Simulation summary

vertical W0.75Mo0.25Te2/HfS2 heterostructure of monolayers by r2SCAN+rVV10 (remark: unreliable, as it has next to no gap) -> interlayer adhesion energy 15.8 meV/Å^2, interface spacing 3.59 angstrom, interfacial dipole -0.166 eV